Simulation summary

Task: estimate the r2SCAN+U result for Au2ZrTiO5 (Cm).
Answer: ρ_calc 8.03 g/cm^3 and ΔE vs. competing phases 132 meV per atom

Task: estimate the r²SCAN result for orthorhombic SrCaAgF5 (Pna21).
Answer: volume per atom 14.1 Å3/atom

Q: What does r²SCAN give for tetragonal Mg17Ni8Al8SiO17 (P4/mmm)?
A: The volume per atom is 10.2 Å3/atom.

Task: estimate the r²SCAN result for trigonal EuTiCr3As5 (P3m1).
Answer: maximum magnetic moment on an individual atom 6.68 μB, μ_0M_s 0.00 T, magnitude of the spin polarization at the Fermi level 2 % and energy of the lowest non-ferromagnetic order relative to the ferromagnetic state -59 meV per magnetic atom

Q: What does r²SCAN give for monoclinic Bi2S5 (C2)?
A: The calculated minimum vertical gap between the valence and conduction bands is 1.07 eV.

Q: What does HSEsol give for KLi3TiS4 (P-43m)?
A: The volume per atom is 24.7 Å3/atom.

Task: estimate the GGA-PBEsol result for tetragonal Fe4Be3Si (I4/mcm).
Answer: E_f -0.23 eV atom⁻¹

Q: What does r²SCAN give for the (021) surface of BiCr2O5 (P21/c) (remark: may be polar)?
A: The surface formation energy is 1.13 J/m^2.